Computed values

Compound & Space group & System & Method & Remark & Result \\
\hline
cubic gallium arsenide & - & (B(Ga) + H(i)) complex, charge +1, Cs symmetry, local vibrational mode: the 2nd highest of 6, shared by the defect's B and H & DFT-r2SCAN & the structure may be metastable in r2SCAN & harmonic vibrational frequency shift on substituting ¹⁰B for the defect's ¹¹B 10.1 cm-1 \\
2H-tungsten diselenide & - & (O(Se) + V(W)) complex, 2H polytype, at the measured lattice, charge -1, Cs symmetry, local vibrational mode: the highest of 4 & DFT-r2SCAN & the ground state's spin is unsure & Δω_harm (¹⁶O → ¹⁸O at the defect O) -32.2 cm-1 \\
β-gallium oxide & C2/m & (Li(Ga) + N(O)) complex, charge +3, at a 4-fold site of Ga and a 3-fold site of O, C1 symmetry, local vibrational mode: the 3rd highest of 3 & DFT-r2SCAN & its lab check passed, but had no case like this; may lie within the host's longitudinal optical band & isotope shift Δω of the harmonic mode frequency for the ⁶Li defect relative to the ⁷Li defect 19.0 cm-1 \\
wurtzite gallium nitride & - & (Li(Ga) + Mn(Ga)) complex, charge 0, Cs symmetry, local vibrational mode: the 4th highest of 7, in a phonon gap & DFT-r2SCAN & its lab check passed, but had no case like this & isotope shift Δω of the harmonic mode frequency for the ⁶Li defect relative to the ⁷Li defect 8.4 cm-1 \\